First-principles data

DFT (r2SCAN) gives Ce2 Ga10 Pd1 (space group #139) a density of states at the Fermi energy of 0.28 per eV per atom.
DFT (r2SCAN) predicts that Bi1 Rh1 Sc4 (space group #11) has a density of states at the Fermi energy of 0.65 per eV per atom.
DFT (r2SCAN) gives Ge3 Sr2 Zn5 (space group #72) a density of states at the Fermi energy of 0.25 per eV per atom.
r2SCAN+rVV10 gives Ba2 Bi5 Zn1 (space group #107) a density of states at the Fermi energy of 0.43 per eV per atom.